Calculated properties

1. O migration toward the Si/Ti-terminated (0001) face of Ti5Si3 from just beneath it, the most weakly bound atom of an adsorbed layer of 4.2 O atoms/nm² (2 per cell), with the others left on the surface, from its most stable site up to 2.15 Å deep to that on the surface: r²SCAN+rVV10 on rescaled rev-vdW-DF2 geometries (remark: not checked against measurements; the slab may have a lower magnetic state; the saddle leads to a state with another adatom moved) overall energy barrier without zero-point correction 2.83 eV
2. CHCCCH adsorbed on Al/Ru-terminated RuAl(110): rev-vdW-DF2 (remark: this method missed its lab check on binding energies) harmonic ΔG_ads at 200 °C, 10 Pa -2.78 eV, harmonic ΔG_ads at 300 °C, 10 Pa -2.49 eV, harmonic ΔG_ads at 400 °C, 10 Pa -2.20 eV
3. adsorbate-free Y2O3(111) (bixbyite), reaction Y(CF3COO)2* + CF3COOH(g) → Y(CF3COO)3* + H* (on O) at a top Y atom (originally bonded to 5 O), 1.94 nm² cell: RPBE//r²SCAN+rVV10 (remark: not checked against measurements; a state may be metastable) reaction energy of the ligand's uptake -0.57 eV
4. CH3O on Mo(110) in the presence of preadsorbed acac (2.3 ligands/nm²), 1.75 nm² cell, acac: acetylacetonate: rev-vdW-DF2 (remark: the layer has a lower arrangement that the search missed) total net Bader charge summed over the adsorbate atoms -0.63 e, ΔΦ_ads -0.21 eV, top harmonic vibrational frequency of the adsorbed species 3017 cm-1
5. amorphous In-Ga-Zn-O (In:Ga:Zn = 5:1:3), O atom (neighbours In at 2.06 Å (which has 4 O), In at 2.21 Å (6 O), In at 2.24 Å (5 O), In at 2.25 Å (6 O); 2.52 Å from the defect) at an O vacancy (charge +2; the missing O was bonded to 3 In and 1 Zn; nearest metals Zn at 2.2 Å, In at 2.4 Å, In at 2.5 Å, In at 2.6 Å and In at 3.0 Å), 1 eV broadening, energy scale calibrated to ZnO's measured peak: LAK with a full core hole on r²SCAN geometries (remark: not checked against measurements; a learned potential made the glass) O K-edge σ_abs at peak 1 of 4 0.92 Mb, O K-edge XANES peak height (absolute cross section, 2nd of 4 peaks) 0.88 Mb, O K-edge XANES intensity at the top of peak 3 of 4 (as a cross section) 0.56 Mb, O K-edge XAS intensity at the top of peak 4 of 4 (as a cross section) 0.46 Mb
6. 4H-SiC, magnesium incorporated on the silicon sublattice complexed with magnesium incorporated on the silicon sublattice, 4H polytype, charge +1, spin 5/2, on the hexagonal site of Si and the quasi-cubic site of Si, about Cs symmetry, nucleus: C with 4 Si at 1.88 to 1.89 Å, 5.58 Å from the atom with the most spin, mean of 2 alike: r²SCAN on HSE06 geometries (remark: in a test radical the isotropic part was over 25% off the all-electron value) carbon-13 contact hyperfine coupling 4.34 MHz, ¹³C anisotropic hyperfine parameter b (A∥ = a + 2b) 2.02 MHz
7. amorphous indium gallium oxide with an atomic In:Ga ratio of 1:2, 13 O atoms (those within 4 Å of the defect) at an O vacancy (charge +2; the missing O was bonded to 2 In and 1 Ga; nearest metals Ga at 2.2 Å, In at 2.5 Å, Ga at 2.5 Å, In at 2.9 Å and In at 3.5 Å): r2SCAN (remark: not checked against measurements; a learned potential made the glass; without the cell's charged background, about 0.2 eV higher per unit of positive charge) mean initial-state ΔE_B(O 1s) relative to the same atoms with no defect 0.13 eV
8. intermediate of the gas-phase ligand exchange Ir(acac)3 + BH3 → IrH(acac)2 + BH2OC(CH3)(CHC(CH3)(O)), singlet, with both the old and the new bonds; acac: acetylacetonate: PBE0-D3(BJ)//ωB97X-D3(BJ) (remark: not checked against measurements) enthalpy relative to the separated reactants at 298 K -98.7 kJ/mol
9. amorphous In-Ga-Zn-O (In:Ga:Zn = 1:4:1), Ga atom (bonded to 5 O at 1.83 to 2.18 Å), defect-free, quenched sample 5: HSE06 on r²SCAN geometries (remark: such values missed their lab check; a learned potential made the glass) C_Q(⁷¹Ga) 20.7 MHz
10. La- and H-doped o-HfO2 (Pca2₁), La on 6.25% of cation sites and H on 3.12% of anion sites, stress-free, one quasi-random Hf30La2O62H2 cell, uniform polarization reversal with oxygen crossing the cation planes, through Pbcm: r²SCAN+rVV10 (remark: this method missed its lab check; real films switch at far lower fields) theoretical intrinsic coercivity from the steepest slope of the polarization-reversal path, forward 17.4 MV/cm, intrinsic coercive field from the maximum slope of the switching path, backward 17.4 MV/cm
11. amorphous In-Ga oxide (In:Ga = 2:1), In atom (bonded to 7 O; 3.99 Å from the defect) at interstitial H (charge -1; as H on metal; nearest metals In at 1.8 Å, In at 1.8 Å, Ga at 3.0 Å, Ga at 3.1 Å and In at 3.3 Å): HSE06 on r²SCAN geometries (remark: such values missed their lab check, which had only other elements; a learned potential made the glass; usually not the lowest form at this charge) C_Q(¹¹⁵In) -154 MHz
12. hydroxylated α-Al2O3(0001) with a bridging OH density of 15.3 nm⁻², band of the bend of CH bonded to two C (the 3rd highest in wavenumber of 9 such; 2 modes per cell) at the reacting site after the step O-H* + SiPh(OMe)3 → O-SiPh(OMe)2* + MeOH, 1.4 nm² cell: r²SCAN+rVV10 (remark: such values missed their lab check in r2SCAN+rVV10; the product may have lower forms) intensity-weighted ⟨ν̃_harm⟩ 1202 cm-1, harmonic wavenumber ν̃ of the deuterated analogue (D instead of H) 881 cm-1
13. thermal ALD of CoSi2 on Co/Si-terminated CoSi2(110) from CoCl2, then SiH4, doses: 10 Pa for 2 s then 100 Pa for 10 s, with 5 s purges: a mean-field microkinetic model on optB88-vdW//rev-vdW-DF2 (worse than guessing on published processes) (remark: this model missed its lab check; growth may be false or begin too cold, as the functionals may put it too far downhill; growth from the precursor alone may be false; a dose's limit may be the assumed depth at some temperatures) minimum temperature of the ALD window, scanned from 50 to 400 °C 50 °C, upper edge of the ALD window within the scanned range of 50 to 400 °C 125 °C
14. Mg/ZrN(100) (single adatom, bare surface), unreacted with the surface: PBEsol (remark: the same calculation in r2SCAN+rVV10 missed its lab check) binding energy relative to the free atom (positive = bound) 1.07 eV
15. Hf0.5Zr0.5O2/SiO2 on Si(001), Zr atom (bonded to 6 O at 1.98 to 2.21 Å; 4.4 Å from the defect's centre; 4.9 Å into the amorphous Hf0.5Zr0.5O2 from the SiO2/Hf0.5Zr0.5O2 interface nearest the channel's upper face) at interstitial H (charge +1; 4.9 Å into the amorphous Hf0.5Zr0.5O2 from the SiO2/Hf0.5Zr0.5O2 interface nearest the channel's upper face) in a stack: r²SCAN ΔSCF on HSE06 geometries (remark: atoms' shifts narrowly missed their lab check; one small model of the interface; without the defect, a final state kept from drawing electrons into an empty level; a final state kept from drawing electrons into an empty level) ΔBE (Zr 3d, same atom, with defect minus without) 0.05 eV
16. an adlayer of cod on Al/Cu-terminated η2-CuAl(001) (axes b < c < a), 1.23 nm² cell, cod: 1,5-cyclooctadiene: r²SCAN+rVV10//rev-vdW-DF2 (remark: not checked against measurements; the surface itself rearranges) integral adsorption energy per adsorbate at 3.2 nm⁻² (negative if bound) -1.04 eV